Computed values

HfTiN2 (P4/mmm), under 5 GPa pressure by PBEsol → lattice constant a 3.076 Å, lattice constant c 4.342 Å, density 10.28 g/cm³, mean distance to the nearest neighbour 2.171 Å, shortest distance from Ti to its first shell of neighbours 2.171 Å, longest distance from Ti to its first shell of neighbours 2.175 Å